First-principles data

Calculations on a neutral Co-on-Rh antisite (site 2 of 2) in Rh2CoAl4 in P4/mmm (28-atom cell) with HSE12 yield a mean density of states in a window of roughly ±0.4 eV centred on EF of 0.262 states/eV per atom.
Calculations on TiNb3C2P2 in P3m1 with r2SCAN meta-GGA yield a mean density of states in a window of roughly ±0.4 eV centred on EF of 0.276 states/eV per atom.
Calculations on a Mn-for-Mo substitution (Mn_Mo) in Fe4MoPt in F-43m, cubic (1 in every 4 substituted) with BEEF-vdW (remark: doubtful) yield a mean density of states in a window of roughly ±0.4 eV centred on EF of 0.931 states/eV per atom, a spin polarization around the Fermi energy of -10.11 %, a net spin magnetic moment per cell of 33.73 Bohr magnetons and a highest spin moment of any atom of 3.670 Bohr magnetons.
Calculations on a neutral O interstitial (O_i) in Al2Cu9Sc in C2/m, monoclinic (36 atoms per supercell) with r2SCAN+D3(BJ)-ATM yield a mean density of states in a window of roughly ±0.4 eV centred on EF of 0.373 states/eV per atom.
Calculations on PdAsO4 in I41md with OFR2 yield a mean density of states in a window of roughly ±0.4 eV centred on EF of 0.328 states/eV per atom.
Calculations on Ca2Zn3 in Immm, orthorhombic with DFT (PBEsol) yield a mean density of states in a window of roughly ±0.4 eV centred on EF of 0.564 states/eV per atom, a shear modulus (VRH average) of 26.49 GPa, a modulus of elasticity (Hill average) of 66.48 GPa and a Poisson's ratio (Voigt–Reuss–Hill average) of 0.255.
With DFT (PBEsol), we obtain for Hf3N5TiV in R3m, rhombohedral a mean density of states in a window of roughly ±0.4 eV centred on EF of 0.461 states/eV per atom.
Calculations on Se4Sn2Te2Zr in Cm, monoclinic with vdW-DF2 yield a mean density of states in a window of roughly ±0.4 eV centred on EF of 0.343 states/eV per atom.
With r2SCAN meta-GGA, we obtain for a neutral Si vacancy (V_Si) (site 4 of 7) in C2Ge3Si7 in Cm, monoclinic (36 atoms per supercell) a mean density of states in a window of roughly ±0.4 eV centred on EF of 0.163 states/eV per atom.
Calculations on a Ni-for-Zn substitution (Ni_Zn) in GaSrZn in P63/mmc, hexagonal (1 in every 8 substituted) with r2SCAN meta-GGA (remark: doubtful: it relaxed to a cell whose proportions differ from the given one's by over 8%) yield a mean density of states in a window of roughly ±0.4 eV centred on EF of 0.695 states/eV per atom.
With AM05, we obtain for Li substituting for Zn in MgZnSn in Cmc21 (1 in 8) a mean density of states in a window of roughly ±0.4 eV centred on EF of 0.248 states/eV per atom.
With rVV10, we obtain for a Fe-for-Ti substitution (Fe_Ti) in SeTe3TiZr in Pm, monoclinic (12.5% Fe-doped) a mean density of states in a window of roughly ±0.4 eV centred on EF of 0.476 states/eV per atom, a spin polarization around the Fermi energy of -8.31 %, a net spin magnetic moment per cell of 1.175 Bohr magnetons and a highest spin moment of any atom of 1.654 Bohr magnetons.
With WC, we obtain for a Pt-for-Si substitution (Pt_Si) in tantalum disilicide (TaSi2) in P3212, trigonal (1 in every 18 substituted) a mean density of states in a window of roughly ±0.4 eV centred on EF of 0.314 states/eV per atom.
With SOGGA11, we obtain for LaP2Rh2 in Cmme, orthorhombic a mean density of states in a window of roughly ±0.4 eV centred on EF of 0.528 states/eV per atom.
With r2SCAN+SOC, we obtain for a neutral Ag vacancy (V_Ag) (site 1 of 2) in Ag3AuY4 in P4/mmm, tetragonal (32 atoms per supercell) a mean density of states in a window of roughly ±0.4 eV centred on EF of 0.687 states/eV per atom.
Calculations on a neutral Pd vacancy (V_Pd) in In5PdZr in P4/mmm, tetragonal (28 atoms per supercell) with DFT-LDA yield a mean density of states in a window of roughly ±0.4 eV centred on EF of 0.500 states/eV per atom.